Simulation summary

Q: What does transition-state theory on optB88-vdW//r²SCAN+rVV10 give for the reaction O-H* + Ru(tmm)(CO)3 → O-Ru(CO)3(tmm·H)* (Ru(tmm)(CO)3 = tricarbonyl(trimethylenemethane)ruthenium) at a full inhibitor layer of butanoic acid (bound by nPrCOOH + OH* → C4H7O2* + H2O; 3.4 per nm²) on OH-terminated amorphous SiO₂ (4.1 OH nm⁻²) (at a gas pressure of 10 Pa, in a 1.45 nm² simulation cell) (remark: not checked against measurements; an unconfirmed saddle; one patch of a glass that a learned potential made; the slab has a lower form; with estimated vibrations)?
A: The log10 of the first-order rate constant for reaction of the adsorbed species, in s⁻¹, at 250 °C is -4.7.

Task: estimate the HSE06 on r²SCAN geometries result for a Ga atom (bonded to 4 O at 1.80 to 1.89 Å) (the lower in coupling of 2 such) in non-crystalline In–Ga–Zn oxide with [In]:[Ga]:[Zn] = 1:3:6 (defect-free, melt-quenched sample 2) (remark: such values missed their lab check; a learned potential made the glass).
Answer: NQCC C_Q for Ga-71 -10.3 MHz

Task: estimate the TASK on r²SCAN geometries result for bulk SiGe (F-43m) in which 0.926% of the germanium sites are occupied by indium (impurity density 2.2×10²⁰ cm⁻³) (ordered alloy supercell, periodic charge-neutral doping, pristine r2SCAN lattice constants, SOC not included) (remark: not checked against measurements).
Answer: Fermi-surface band velocity as a fraction of the undoped band's, corrected for folding by the dopant superlattice 0.96, unfolded spectral weight at the Fermi level 85 %, In-projected weight of the band at EF 3.5 % and percentage contribution of the replaced atom to the undoped band at the Fermi level 0.6 %

Q: What does DFT (r2SCAN) give for a freestanding 0.51-nm-thick (10-10)-oriented thin film of tantalum nitride (TaN) (#187) (4 atomic planes, top and bottom surfaces differ, upper one terminated by Ta) (remark: a lower magnetic state may have been missed)?
A: The DOS at EF is 0.393 states/(eV atom).

Task: estimate the rev-vdW-DF2 result for the dissociation of adsorbed CH₂CHC into adsorbed CHCHC and H on Ru(0001).
Answer: C–H distance in the transition state, breaking bond 1.59 angstrom, absolute value of the transition-state imaginary frequency, frozen slab 820 cm-1, Q_ads^TS (Bader, net) -0.77 e and E_ZPE(TS) − E_ZPE(IS) -0.13 eV

Q: What does DFT (r2SCAN) give for interstitial K in amorphous SrTiO₃ (q = +1, mean over supercells) (remark: not checked against measurements; a learned potential made the glass; a lower path may be missing)?
A: The migration barrier over 10 Å from the lowest-energy site is 2.23 eV.

Q: What does DFT-PBEsol give for tetragonal (P42/nmc) HfO2 with La on 6.25% of the cation sites and F on 3.12% of the anion sites (stress-free, one quasi-random Hf30La2O62F2 cell) (remark: the same calculation in r2SCAN+rVV10 missed its lab check; the tetragonal cell has distorted in this method)?
A: The total energy difference with respect to the polar Pca2_1 polymorph is 49.0 meV per formula unit.

Q: What does rev-vdW-DF2 give for Ru(acac)(CO) adsorbed on Al-terminated RuAl(100) (acac: acetylacetonate)?
A: The net adsorbate charge (Bader partitioning of the electron density) is -3.01 e, the work function shift on adsorption at 1 adsorbate per 1.61 nm² is 0.44 eV and the highest-frequency harmonic mode of the adsorbate is 3063 cm-1.

Q: What does DFT (r2SCAN) give for an O atom (bonded to 2 In and 1 Ga; 1.93 Å from the defect) at interstitial H (charge -1; as a hydroxyl; nearest metals In at 2.6 Å, Zn at 2.6 Å, Ga at 2.7 Å, Ga at 2.8 Å and In at 3.0 Å) in amorphous InGaZnO4 (remark: such values missed their lab check; a learned potential made the glass; metals trap two of the electrons, and in HSE06 such forms are almost never as stable as charge +1; includes a lasting rearrangement of the glass; the sign means little, as η is near 1)?
A: The ¹⁷O quadrupolar coupling constant C_Q is 3.84 MHz and the EFG asymmetry parameter η is 0.99.

Task: estimate the r²SCAN+rVV10 result for wurtzite GaN with Gd on 33.3% of the cation sites ((0001) film at +3% biaxial strain, one quasi-random Ga32Gd16N48 cell) (remark: not checked against measurements).
Answer: a 3.506 angstrom and c 5.196 angstrom

Q: What does DFT (r2SCAN) give for a freestanding 0.62-nm-thick (111)-oriented thin film of copper (Cu) (#225) (3 atomic planes, ordered array of 9 N adatoms per nm² on the upper surface, at 300 K, current flow in the [1-21] direction) (remark: not checked against measurements; the adsorbed layer is unstable against desorbing as molecules)?
A: The ballistic conductance per unit width is 6.32 G₀/nm, the G_ballistic/A is 0.790 ×10¹⁵ S/m², the ballistic G/A as a fraction of the bulk value is 0.700, the ratio of electrical conductivity to that of the bulk for a common constant relaxation time is 0.363 and the fraction of the adsorbate-free film's ballistic conductance along the same lattice direction is 0.663.

Q: What does LAK + a Boltzmann-Landauer line model give for a polycrystalline fluorite CoSi2 interconnect line with a 2 nm nonconducting liner (depth-to-width ratio 2, at 295 K, specularity p = 0, grain length equal to conductor width) (remark: not checked against measurements; some of the line model's inputs missed their lab checks; the grain boundaries' resistance may not be converged; a grain boundary is taken without spin, though a magnetic state lies lower; the grain boundaries' resistance may depend on the cell)?
A: The R/L at 10 nm trench width is 5690 Ω/μm, the R/L at 15 nm trench width is 1240 Ω/μm, the R/L at 20 nm trench width is 485 Ω/μm and the R/L at 50 nm trench width is 37.4 Ω/μm.

Q: What does RPBE//rev-vdW-DF2 give for Al(C2H5)(EtCp) adsorbed on Al/Co-terminated CoAl(110) (remark: the same calculation in rev-vdW-DF2 missed its lab check; the program warned about an electronic state)?
A: The formation energy relative to Al(s), CH₄(g) and H₂(g) is 8.50 eV.

Task: estimate the LAK on r²SCAN geometries result for an O atom (bonded to 3 In and 1 Zn; 3.33 Å from the defect) at interstitial H (charge +1; as a hydroxyl; nearest metals Zn at 2.5 Å, Zn at 2.5 Å, Zn at 2.5 Å, Zn at 2.6 Å and Zn at 2.7 Å) in amorphous InZnO_x (In/Zn = 1/3) (remark: such values missed their lab check; a learned potential made the glass).
Answer: ¹⁷O quadrupolar coupling constant C_Q -2.03 MHz

Task: estimate the DD-r²SCAN result for the point defect V_Si in zircon-type hafnium silicate (M_tot = 1 μ_B at q = -3, M_tot = 0 μ_B at q = -4, metastable state at q = -4) (remark: one charge is never the lowest (negative U); such barriers missed their lab check, and real ones can be far lower).
Answer: classical barrier for electron capture at charge state -3 (configuration-coordinate diagram) 1.38 eV, Eb (Marcus), electron capture, q = -3 1.20 eV and Marcus barrier for hole capture in charge state -4 0.68 eV

Q: What does DFT-PBEsol give for Pca2₁ Hf₀.₅Zr₀.₅O₂ with 6.25% Y on cation sites, compensated by vacancies on 1.56% of O sites ((001) film, equibiaxial strain +1%, one SQS realization, cell contents Hf₁₅Zr₁₅Y₂O₆₃) (remark: not checked against measurements)?
A: The a is 5.306 angstrom, the b-axis lattice constant is 5.100 angstrom and the c is 5.052 angstrom.

Task: estimate the RPBE//rev-vdW-DF2 result for surface-bound Mo(OH) on silicon-terminated Mo₃Si(110) (remark: the same calculation in rev-vdW-DF2 missed its lab check).
Answer: formation energy relative to Mo(s), H₂O(g) and H₂(g) -0.03 eV

Task: estimate the ωB97M-V//r²SCAN+rVV10 result for EtCOOH adsorbed on hydroxylated α-Al2O3(0001), with 15.3 bridging OH per nm² (adsorbed as the whole molecule, 0.73 per square nanometre) (remark: not checked against measurements).
Answer: Ead (negative values indicate attraction to the surface) -0.96 eV

Task: estimate the rev-vdW-DF2 result for one Ga atom on a free-standing pristine TaS₂ monolayer with the trigonal prismatic 1H structure (at the top of the penetration barrier).
Answer: normal distance to the central plane of the 2D layer 0.79 angstrom, net Bader charge of Ga 0.72 e, Hirshfeld-partitioned spin magnetization on Ga 0.00 μB, net magnetic moment (spin) 0 μB, nearest-neighbor Ga–S distance 2.18 angstrom and nearest-neighbor Ga–Ta distance 2.55 angstrom

Q: What does PBE0-D3(BJ)//ωB97X-D3(BJ) give for gaseous GeH3(CF3) (name: (trifluoromethyl)germane) (remark: not checked against measurements; the ion is at best metastable)?
A: The adiabatic electron affinity EA_ad is -0.29 eV and the anion vertical detachment energy is 1.58 eV.

Q: What does r²SCAN+rVV10 give for a single Au adatom on a free monolayer of MoS2, with one top S in 16 missing (prior to any reaction with the substrate) (remark: this method missed its lab check)?
A: The binding energy relative to the free atom (positive = bound) is 3.25 eV.

Task: estimate the B2GP-PLYP-D3(BJ)//ωB97X-D3(BJ) result for the gas-phase dissociative electron attachment e⁻ + AlCl2(Me-amd) → AlCl2⁻ + Me-amd (Me-amd: N,N'-dimethylacetamidinato) (remark: not checked against measurements).
Answer: thermochemical threshold at 0 K 3.20 eV

Q: What does scalar-relativistic r²SCAN give for the iron–xenon neutral-atom pair in isolation (lowest-energy state found, μ > 0 for Xe(δ+) polarity)?
A: The μ at 0.3 Å separation is 0.71 D, the μ at 0.35 Å separation is 0.91 D, the μ at 0.4 Å separation is 1.53 D, the μ at 0.45 Å separation is -0.49 D, the μ at 0.5 Å separation is -0.71 D and the μ at 0.6 Å separation is -1.01 D.

Task: estimate the optB88-vdW//rev-vdW-DF2 result for the reaction Mo((CH3)3CN)2(N(CH3)2)2* → Mo((CH3)3CN)(N(CH3)2)2* + (CH3)3CN* on Si-terminated hexagonal MoSi2(10-11) (remark: the same calculation in rev-vdW-DF2 missed its lab check; the saddle has no imaginary mode on a rigid slab).
Answer: activation energy from the adsorbed reactant 0.67 eV and ETS − E(gas-phase reactant) -1.74 eV